1. amorphous In-Ga-Zn-O (In:Ga:Zn = 3:1:2), O atom (bonded to 2 In and 2 Zn; 3.24 Å from the defect) at an O vacancy (charge +2; the missing O was bonded to 3 In and 1 Ga; nearest metals Ga at 2.2 Å, In at 2.3 Å, In at 2.4 Å, In at 2.5 Å and Zn at 3.2 Å): r2SCAN (remark: such values missed their lab check; a learned potential made the glass) NQCC C_Q for ¹⁷O 2.19 MHz, electric field gradient asymmetry parameter 0.82
2. indium gallium zinc oxide (#10), N_O-Si_Ga complex, Ga and Zn ordered in rows, charge +1, spin 1/2, on the O site with 2 Ga and 2 Zn at a mean 2.03 Å, about C1 symmetry, nucleus: Zn with 4 O at 1.94 to 1.98 Å, 2.59 Å from the atom with the most spin: PBEsol on HSE06 geometries (remark: the isotropic part lacks core polarization) ⁶⁷Zn Fermi contact parameter a -11.0 MHz, Zn-67 anisotropic HFCC A_dip (A∥ = A_iso + 2A_dip) 2.46 MHz
3. gaseous B(CF3), name: (trifluoromethyl)boron: PBE0-D3(BJ)//ωB97X-D3(BJ) vertical ionization energy 10.14 eV, AIE 9.90 eV
4. oxygen vacancy in TiN(001)/a-ZrO2/TiN(001) stack (+5.2 O/nm²), 3-fold Zr-coordinated site in a-ZrO2, 9.6 Å from the electrode's outermost plane at interface 2, 8.6×10¹³ cm⁻²: LAK (remark: one site in one model; only metastable here; includes a wider rearrangement of the stack; not checked against measurements) formation energy at the Fermi energy of the electrode, using the O2 molecule as the chemical potential reference 5.52 eV, scavenging energy of this site's O into the electrode onto an inner N site, the displaced N moving towards or into the interface (negative if favorable) 5.56 eV, reaction energy for O scavenging from this site by an existing N vacancy in the electrode (negative = exothermic) 0.90 eV, O transfer energy from this site to the nearer interface (negative = favourable) 3.78 eV
5. AlHBr* on Al-terminated Al3Ti(110): r2SCAN+rVV10//rev-vdW-DF2 (remark: the same calculation in rev-vdW-DF2 missed its lab check) formation energy relative to Al(s) and HBr(g) -2.06 eV
6. La3B2N4 (#71), r2SCAN-optimized geometry with lattice parameters a < b < c: r2SCAN + Boltzmann transport with a constant relaxation time (remark: this method missed its lab check on Hall coefficients for a constant mean free path; a component's sign depends on the scattering that is assumed; so anisotropic that a polycrystal's value can lie far from the mean) ordinary low-field Hall coefficient RH for B ∥ a at 295 K (negative for electrons) -16.7 ×10⁻¹⁰ m³/C, low-field Hall coefficient R0 for H ∥ b at T = 295 K 7.50 ×10⁻¹⁰ m³/C, ordinary Hall coefficient R0 in the low-field limit (T = 295 K, H ∥ c, negative for electrons) -2.23 ×10⁻¹⁰ m³/C, direction-averaged ordinary low-field Hall coefficient RH at 295 K (negative for electrons) -3.80 ×10⁻¹⁰ m³/C
7. gaseous BH2, name: boron dihydride: binary-encounter-Bethe (BEB) theory on Hartree-Fock orbitals with an ωB97M-V threshold (remark: not checked against measurements) electron-impact ionization rate constant (Maxwellian EEDF, Te = 2 eV) 1.6e-16 m³/s, electron-impact ionization rate constant (Maxwellian EEDF, Te = 3 eV) 1e-15 m³/s, electron-impact ionization rate constant (Maxwellian EEDF, Te = 5 eV) 5.5e-15 m³/s, electron-impact ionization rate constant (Maxwellian EEDF, Te = 10 eV) 2.5e-14 m³/s
8. CsCl-type RuAl(110) / Si-terminated fluorite NiSi2(111) junction, listed from the bottom up, strained by up to 1.4%, each crystal's close-packed rows turned from the last one's by 9°: LAK + Landauer transport (remark: the same calculation in r2SCAN missed its lab check on sharp joins of pure metals; an idealized interface) Sharvin-corrected specific resistance 3.60 fΩ m², mean electron reflection coefficient for incidence from the bottom RuAl layer 85.0 %, mean electron reflection probability for incidence from the upper NiSi2 62.4 %, ballistic Landauer conductance per unit area 0.2050 ×10¹⁵ S/m²
9. He–I pair (neutral atoms, isolated), lowest state found, a positive value means I is the positive end of the dipole: scalar-relativistic r2SCAN electric dipole moment μ(r = 0.35 Å) 0.43 D, electric dipole moment μ(r = 0.4 Å) 0.78 D, electric dipole moment μ(r = 0.45 Å) 0.56 D, electric dipole moment μ(r = 0.5 Å) 3.48 D, electric dipole moment μ(r = 0.6 Å) 3.22 D, electric dipole moment μ(r = 0.7 Å) 2.58 D
10. gas-phase dissociation AsH2(SiMe3) → AsH2 + SiMe3: B2GP-PLYP-D3(BJ)//ωB97X-D3(BJ) (remark: not checked against measurements) ΔE_diss(0 K) 2.94 eV
11. Si2N2O (Cmc21), F on O's site next to O on N's site, charge 0, atom: Si with 1 F at 1.64 Å, 2 N at 1.77 Å and 1 Si at 2.46 Å, 1.1 Å from the defect: HSE06 ΔSCF on r2SCAN geometries (remark: such values missed their lab check; the frozen core may make Si's shifts 10 to 20% too large) EB(Si 2p) − EB(Si 2p, perfect crystal) -0.10 eV
12. disordered RuO2 layer on Ru(0001), with 3.8 OH per nm² (a model of ruthenium's native oxide), reaction Ru(tmm)(CO)3 → C7H5O3Ru* + H* (by C-H scission; Ru(tmm)(CO)3 = tricarbonyl(trimethylenemethane)ruthenium), 1.57 nm² cell: r2SCAN+rVV10 (remark: one patch of a glass that a learned potential made) r(H–O) for the bond formed, product structure 1.00 angstrom
13. germanium monotelluride (#160), polar rhombohedral structure, in tension along [10-10], other stresses relaxed: r2SCAN (remark: past the peak, where the crystal may have given way) elastic strain energy per atom under a tensile strain of 2.5% 3.0 meV per atom
14. Mo((CH3)3CN)2(N(CH3)2)2 adsorbed on Si-terminated Mo3Si(110): rev-vdW-DF2 (remark: this method missed its lab check on binding energies) ΔG_ads (harmonic approximation, 200 °C, 10 Pa) -1.10 eV, ΔG_ads (harmonic approximation, 300 °C, 10 Pa) -0.70 eV, ΔG_ads (harmonic approximation, 400 °C, 10 Pa) -0.29 eV
15. reaction TaCp(CO)4(g) + 2 SiH4(g) → TaSi2(s) + 5/3 CH3CHCH2(g) + 4 CO(g) + 3/2 H2(g): RPBE//rev-vdW-DF2 (remark: this method missed its lab check, putting depositions too far uphill) reaction energy (electronic) 0.58 eV, free energy of reaction, ΔGr, at 200 °C and a partial pressure of 1 bar for each gas -2.21 eV, free energy of reaction, ΔGr, at 300 °C and a partial pressure of 1 bar for each gas -2.81 eV, free energy of reaction, ΔGr, at 400 °C and a partial pressure of 1 bar for each gas -3.40 eV
16. LaPdO3 (#62), r2SCAN-optimized geometry with lattice parameters c < a < b: HSE06 a-axis ρ₀λ figure of merit in the constant-mean-free-path approximation 13.4 ×10⁻¹⁶ Ω m², (ρ₀λ)_b, constant mean free path 63.6 ×10⁻¹⁶ Ω m², product of bulk resistivity and electron mean free path for current along c, with constant mean free path 15.3 ×10⁻¹⁶ Ω m², ρλ product (constant mean free path, from the direction-averaged conductivity) 19.3 ×10⁻¹⁶ Ω m²